{"compound": "gaseous tetrakis(dimethylamido)titanium (Ti(NMe2)4)", "system": "C atom (bonded to 3 H and N; one of 8 alike), isolated-molecule calculation", "method": "r2SCAN+rVV10", "minimum bond distance r_min(C–H) [Å]": 1.09, "d_max(C–H) [Å]": 1.10, "r(C-N) [Å]": 1.44}
{"compound": "free-standing rock-salt (Fm-3m) AlN(110) slab with 3 cation layers", "system": "clean slab", "method": "LDA on r2SCAN+rVV10 geometries", "remark": "not checked against measurements; unsure, as the film's gap is nearly or fully closed in r2SCAN+rVV10", "surface energy σ (mean of both faces) [J m⁻²]": 3.9, "ΔE vs. bulk WZ (P63mc) [meV per cation]": 2057.1, "vacuum-level difference ΔE_vac between the two sides (absolute value) [eV]": 0.00}
{"compound": "Ar–Sb pair (neutral atoms, isolated)", "system": "lowest-energy electronic solution found, head-on encounter, energy as ECM", "method": "scalar-relativistic r2SCAN", "remark": "not checked against measurements", "minimum interatomic separation R_min in a collision at 1000 eV [Å]": 0.595, "minimum interatomic separation R_min in a collision at 3000 eV [Å]": 0.4012}
{"compound": "Na–Fe pair (neutral atoms, isolated)", "system": "projectile: Na, target: Fe at rest, energy: lab frame, scattering: classical, potential: repulsive part, state: lowest found", "method": "scalar-relativistic r2SCAN", "remark": "not checked against measurements", "nuclear contribution to the stopping cross section at 141 eV [eV Å²]": 160, "nuclear contribution to the stopping cross section at 424 eV [eV Å²]": 266, "nuclear contribution to the stopping cross section at 1412 eV [eV Å²]": 411, "nuclear contribution to the stopping cross section at 4235 eV [eV Å²]": 568}
{"compound": "one Au atom on free-standing pristine hexagonal bilayer SiO2", "method": "rev-vdW-DF2 on r2SCAN+rVV10 geometries", "remark": "the same calculation in r2SCAN+rVV10 missed its lab check", "binding energy at the most stable site, relative to the free atom (positive = bound) [eV]": 0.34, "saddle-point energy for passing through, measured from the free-atom limit [eV]": 0.47}
{"compound": "the reaction SiI3CH3* → SiI2CH3* + I* on Si-terminated C49-TiSi2(021) (axes a < c < b)", "method": "harmonic transition-state theory on r2SCAN+rVV10//rev-vdW-DF2", "remark": "the same calculation in rev-vdW-DF2 missed its lab check on barriers", "log10 of the forward rate constant in s⁻¹ at 200 °C": 11.4, "log10 of the forward rate constant in s⁻¹ at 300 °C": 11.6, "log10 of the forward rate constant in s⁻¹ at 400 °C": 11.7, "log10 of the site-normalized backward rate constant in s⁻¹ at unit coverages, 300 °C": -2.6, "reactive sticking coefficient at 300 °C (log10)": -1.5}
{"compound": "tetragonal In3Ir", "space_group": "P42/mnm", "system": "r²SCAN geometry", "method": "r2SCAN + spin-orbit coupling", "average Fermi velocity [×10⁵ m/s]": 4.17}
{"compound": "Zr(NMe2)4 adsorbed on bare monoclinic HfO2(-111)", "system": "not dissociated, surface concentration 0.76E14 cm-2", "method": "RPBE-D3//r2SCAN+rVV10", "remark": "not checked against measurements", "E_slab+ads − E_slab − E_ads,free [eV]": -3.02}